Calculated properties

AgB2PO6 [C2/c, No. 15] / r²SCAN+rVV10 / average atomic basin volume of silver from Bader analysis 17.6 Å3 / average atomic basin volume of boron from Bader analysis 1.4 Å3 / average atomic basin volume of phosphorus from Bader analysis 2.8 Å3 / average atomic basin volume of oxygen from Bader analysis 14.7 Å3
SrCa2Bi2 [P-3m1] / HSE06 / calculated energy gap 1.44 eV